Calculated properties

We ran r2SCAN meta-GGA on Ti$_{6}$VGa$_{5}$ (P2/m) and found that its field gradient Vzz (V) is -1.45 ×10²¹ V/m², its field gradient's asymmetry (V) is 0.88, its quadrupole coupling size (V) is 1.82 MHz and its highest NQR line (V) is 0.359 MHz. When NaCa2OsO6 (P21/c) is calculated with r2SCAN meta-GGA, the calculated band gap with spin-orbit coupling is 0.00 eV. We ran r2SCAN+U+rVV10 on K$_{2}$CrI$_{4}$ (I4/mmm) and found that its magnetisation is 0.17 T and its spin polarisation at Fermi level is 100 %. When ZrTiSbAs (P$\bar{6}$m2) is calculated with r2SCAN meta-GGA, the colour CIELAB (L*) is 75, the colour CIELAB (a*) is 0.00, the colour CIELAB (b*) is 1 and the colour CIELAB (C*) is 1. When RbTlBr2 (P4/mmm) is calculated with r2SCAN+rVV10, the distance to the next valence band is 0.68 eV. We ran r2SCAN meta-GGA on La$_{2}$CoNi$_{2}$ (Immm) and found that its log moment slope with log volume is 1.26 and its hydrostatic bulk modulus is 66.3 GPa. We ran r2SCAN meta-GGA on Sc$_{4}$PbC$_{2}$Bi (P$\bar{6}$m2) and found that its states at the Fermi level per eV per atom of its element (Sc 3d) is 0.67, its states at the Fermi level per eV per atom of its element (Pb 6s) is 0.026, its states at the Fermi level per eV per atom of its element (Pb 6p) is 0.31, its states at the Fermi level per eV per atom of its element (C 2p) is 0.019, its states at the Fermi level per eV per atom of its element (Bi 6s) is 0.012 and its states at the Fermi level per eV per atom of its element (Bi 6p) is 0.24. We ran r2SCAN meta-GGA on Sc$_{4}$Ge$_{2}$Sb (I$\bar{4}$2d) and found that its elastic constant (C11) is 151 GPa, its elastic constant (C12) is 44.4 GPa, its elastic constant (C13) is 44.8 GPa, its elastic constant (C33) is 170 GPa, its elastic constant (C44) is 41.9 GPa and its elastic constant (C66) is 36.5 GPa.